Q: What does r2SCAN+rVV10 give for Ba₃PtI₄ [P6₃/m]?
A: The weight loss as iodine in the first decomposition step is 11.4 %.

Experimentally, AlSCl (orthorhombic) has a density of 1.87 g/cm³.
Q: What does r2SCAN+rVV10 give for AlSCl [Pmn2₁]?
A: The mass per unit volume is 2.23 g/cm³ and the atomisation energy per atom is 4.23 eV/atom.

Q: What does r2SCAN+rVV10 give for BaFe₂Se₄ [I4̄]?
A: The cell volume per atom is 29 Å³/atom.

Task: estimate the DFT (r2SCAN) result for CaLu₂H₆ [I4/mmm].
Answer: magnetization M 0.0 μ_B/atom

Task: estimate the hybrid DFT (HSE06) result for BaLuCuTeS₂ [Cmcm].
Answer: theoretical Eg (direct) 1.42 eV, mass per unit volume 5.86 g/cm³ and energy above the lowest-energy combination of other phases 72 meV atom⁻¹

Task: estimate the DFT (r2SCAN) result for Sm₂Mg₃Os [P4/mmm].
Answer: mass per unit volume 6.35 g/cm³, energy above the lowest-energy combination of other phases 44 meV atom⁻¹ and electronic density of states at the Fermi level N(EF) 0.41 per eV per atom

Task: estimate the DFT (r2SCAN) result for CsLa2CuTe4 [Cmcm].
Answer: magnetization M 0.0 μ_B/atom

Q: What does DFT (r2SCAN) give for Mn₅As₂Se₂ [Pccm]?
A: The largest local moment is 4.06 μ_B, the magnetic polarization J is 0.00 T and the energy advantage of parallel spin alignment over the best alternative arrangement is -440 meV per magnetic atom.